First-principles data

According to PET-OMat-S (machine-learned potential), In4Ag3Au (No. 156) has an average volume per atom of 22 Å^3/atom.